Simulation summary

Formula  Space group  Theory  Result
Ti3Nb3Sn2  Pmm2  DFT-r2SCAN  mean Bader basin volume (Ti) 13.1 Å³; mean Bader basin volume (Nb) 19.2 Å³; mean Bader basin volume (Sn) 25.3 Å³
BaCuGaF6  C2  DFT-r2SCAN  mean Bader basin volume (Ba) 26.3 Å³; mean Bader basin volume (Cu) 15.4 Å³; mean Bader basin volume (Ga) 6.5 Å³; mean Bader basin volume (F) 15.2 Å³
C4H12GaNO  P21/c  r2SCAN+rVV10  mean Bader basin volume (N) 8.0 Å³; mean Bader basin volume (H) 6.8 Å³; mean Bader basin volume (Ga) 11.6 Å³; mean Bader basin volume (C) 11.2 Å³; mean Bader basin volume (O) 14.6 Å³
Sc₂IrZn  P4/mmm, No. 123  DFT-r2SCAN  mean Bader basin volume (Sc) 10.6 Å³; mean Bader basin volume (Ir) 27.7 Å³; mean Bader basin volume (Zn) 20.2 Å³
K2SrMnF6  P21/c  r2SCAN+U  mean Bader basin volume (K) 19.6 Å³; mean Bader basin volume (Sr) 16.7 Å³; mean Bader basin volume (Mn) 10.0 Å³; mean Bader basin volume (F) 16.9 Å³
Ca₆PtAg₃  P2₁/m, No. 11  DFT-r2SCAN  mean Bader basin volume (Ca) 18.2 Å³; mean Bader basin volume (Pt) 43.0 Å³; mean Bader basin volume (Ag) 46.9 Å³
HfPtAg  P4/nmm, No. 129  DFT-r2SCAN  mean Bader basin volume (Hf) 13.0 Å³; mean Bader basin volume (Pt) 21.2 Å³; mean Bader basin volume (Ag) 19.6 Å³
YOsB2  Pnma  DFT-r2SCAN  mean Bader basin volume (Y) 13.0 Å³; mean Bader basin volume (Os) 18.7 Å³; mean Bader basin volume (B) 9.0 Å³